Calculated properties

Ba on Hf's site next to Nb on Hf's site in monoclinic HfO2 (P21/c) (charge 0, spin 1/2, about C1 symmetry, nucleus: Hf with 7 O at 1.97 to 2.46 Å, 2.26 Å from the atom with the most spin) was studied in r²SCAN on HSE06 geometries (remark: this charge is never the stable one), where its local spin population from Voronoi analysis equals -0.012 electrons.
Within HSE06, a pair made of a Hf dopant on a Zr site and a Mg dopant on a Zr site (Hf<sub>Zr</sub>–Mg<sub>Zr</sub>) in baddeleyite (ZrO<sub>2</sub>) (charge -1, spin 1/2, about C1 symmetry, nucleus: Hf with 7 O at 2.05 to 2.23 Å, part of the defect, 2.23 Å from the atom with the most spin) (remark: this charge is never the stable one) is found to have a local spin population from Voronoi analysis of -0.012 electrons, a local p-channel spin population (PAW-sphere projection) of -0.001 electrons and a d contribution to the site's PAW-sphere spin magnetisation of -0.012 electrons.
Within DD-PBE0 on HSE06 geometries, Bi on Si's site in diamond cubic Si (Fd-3m) (charge 0, spin 1/2, about Td symmetry, nucleus: Si with 4 Si at 2.36 Å, 3.86 Å from the atom with the most spin, mean of 12 alike) (remark: the cell is far too small for this state) is found to have a local spin population from Voronoi analysis of 0.009 electrons.
A Co dopant on a Si site (Co<sub>Si</sub>) in 3C-SiC (F-43m) (3C polytype, charge -2, spin 3/2, about Td symmetry, nucleus: C with 4 Si at 1.87 to 1.90 Å, 3.61 Å from the atom with the most spin, mean of 12 alike) was studied in r²SCAN on HSE06 geometries, where its local spin population from Voronoi analysis equals 0.004 electrons.